Compound	Symmetry	Case	Functional	Computed electronic band gap [eV]
SrAgI2Br	C2	on the lattice of BaAgI2Br	DD-RSH-CAM	4.65